trigonal Y$_{3}$ZnGa$_{2}$ [P$\bar{3}$m1, No. 164], (10$\bar{1}$0) surface, 4.3 Å film by DFT-PBEsol (remark: doubtful) => density of states within about 0.2 eV of the Fermi level 0.819 states/eV per atom